Calculated properties

DFT-PBEsol predicts that AgBrCl3Ga in P1, triclinic (uniaxially strained by +1% along [100]) (remark: without LO-TO splitting) has a top zone-centre optical mode of 353 cm⁻¹.
DFT-PBEsol predicts that Cu2MgRh in I-4m2, tetragonal (remark: without LO-TO splitting) has a top zone-centre optical mode of 326 cm⁻¹.
PET-OMAD-S (machine-learned potential) predicts that Ca2PdAu in Fm-3m (remark: without LO-TO splitting) has a top zone-centre optical mode of 212 cm⁻¹.
DFT-PBEsol predicts that CdMg2S2Se2Zn in C2, monoclinic (remark: without LO-TO splitting) has a top zone-centre optical mode of 341 cm⁻¹.
DFT-r2SCAN gives Ge2NiPtSi2 in R-3m, rhombohedral (remark: without LO-TO splitting) a top zone-centre optical mode of 299 cm⁻¹.
DFT-r2SCAN predicts that BaFeP2Rh in I-4m2, tetragonal (uniaxially strained by -0.5% along [001]) (remark: without LO-TO splitting) has a top zone-centre optical mode of 401 cm⁻¹.
Stillinger-Weber (force field) predicts that Cd3Se3TeZn in Cm, monoclinic (uniaxially strained by -0.75% along [100]) (remark: without LO-TO splitting) has a top zone-centre optical mode of 298 cm⁻¹.
DFT-PBEsol gives BaI6LaNa in P3, trigonal (remark: without LO-TO splitting) a top zone-centre optical mode of 111 cm⁻¹.
DFT-PBEsol predicts that Ni6WZn in P4/mmm, tetragonal ((001) biaxial strain, ε = +1%) (remark: without LO-TO splitting) has a top zone-centre optical mode of 282 cm⁻¹.
DFT-PBEsol predicts that AgCuGeTe4Zn in I-4, tetragonal ((001) biaxial strain, ε = -0.75%) (remark: without LO-TO splitting) has a top zone-centre optical mode of 218 cm⁻¹.
DFT-PBEsol predicts that CN2Nb3V in Immm, orthorhombic (remark: without LO-TO splitting) has a top zone-centre optical mode of 760 cm⁻¹.
DFT-HSE06 predicts that AlNSc3 in P63/mmc, hexagonal (remark: without LO-TO splitting) has a top zone-centre optical mode of 716 cm⁻¹.
DFT-r2SCAN predicts that As3Cs2K2Mg4Sb in I4mm, tetragonal (remark: without LO-TO splitting) has a top zone-centre optical mode of 314 cm⁻¹.
DFT-PBEsol gives MoPdZn2 in P4/mmm (remark: without LO-TO splitting) a top zone-centre optical mode of 238 cm⁻¹.
sX-LDA predicts that LiSrP in P-6m2 (remark: without LO-TO splitting) has a top zone-centre optical mode of 440 cm⁻¹.
MACE-MPA-0 (machine-learned potential) gives F6ScTl in R-3, rhombohedral (remark: doubtful; without LO-TO splitting) a top zone-centre optical mode of 580 cm⁻¹.
DFT-r2SCAN gives RuRh4Ga5 in P4/mmm (on the lattice of RuRh4Al5) (remark: without LO-TO splitting) a top zone-centre optical mode of 263 cm⁻¹.
DFT-PBEsol gives Ta2BP in P63/mmc (remark: without LO-TO splitting) a top zone-centre optical mode of 666 cm⁻¹.
MACE-MPA-0 (machine-learned potential) predicts that KGaH in R-3m (remark: without LO-TO splitting) has a top zone-centre optical mode of 1246 cm⁻¹.
DFT-PBEsol gives FeNiV4 in P4/mmm, tetragonal (remark: without LO-TO splitting) a top zone-centre optical mode of 329 cm⁻¹.
PET-OMAD-S (machine-learned potential) predicts that Au7Cu in Fmmm, orthorhombic (remark: without LO-TO splitting) has a top zone-centre optical mode of 157 cm⁻¹.
rVV10 gives Al2BrIS2 in Cm, monoclinic (under +1.2% shear between [010] and [100]) (remark: without LO-TO splitting) a top zone-centre optical mode of 462 cm⁻¹.
EAM (force field) predicts that β-tungsten ((110) biaxial strain, ε = +2.4%) (remark: without LO-TO splitting) has a top zone-centre optical mode of 196 cm⁻¹.
rev-vdW-DF2 gives CdSe2Sn in P63mc, hexagonal (remark: without LO-TO splitting) a top zone-centre optical mode of 197 cm⁻¹.
DFT (LDA) gives rhombohedral graphite (C) in R-3m (at 3 GPa) (remark: doubtful: the k-mesh, or the interpolation on it, may be too coarse; without LO-TO splitting) a top zone-centre optical mode of 1639 cm⁻¹. Experimentally, C (diamond, Fd-3m) at ambient pressure has a highest zone-centre phonon of 1332.3 cm⁻¹ (Raman).
DFT-PBEsol predicts that ScGaAl2N4 in P-42m (+1.5% biaxial strain in the (001) plane) (remark: without LO-TO splitting) has a top zone-centre optical mode of 691 cm⁻¹.
DFT-r2SCAN predicts that InGaBSb3 in Cc (remark: without LO-TO splitting) has a top zone-centre optical mode of 522 cm⁻¹.
MACE-MPA-0 (machine-learned potential) predicts that Mo5Sc in C2/m, monoclinic (under 3 GPa pressure) (remark: without LO-TO splitting) has a top zone-centre optical mode of 277 cm⁻¹.
DFT-r2SCAN predicts that AlHf2 in P-62m, hexagonal (using the Ti2Al cell parameters) (remark: without LO-TO splitting) has a top zone-centre optical mode of 409 cm⁻¹.
PET-OMat-S+D3(BJ) (machine-learned potential) predicts that Bi2S2Te in C2/m (+1.5% uniaxial strain along [100]) (remark: without LO-TO splitting) has a top zone-centre optical mode of 220 cm⁻¹.
PET-OMat-S (machine-learned potential) gives L12 Pd3Sn ((001) biaxial strain, ε = +3.6%) (remark: without LO-TO splitting) a top zone-centre optical mode of 185 cm⁻¹.
DFT-r2SCAN gives Ba2CuNiGe6 in Amm2 (at 4 GPa) (remark: without LO-TO splitting) a top zone-centre optical mode of 227 cm⁻¹.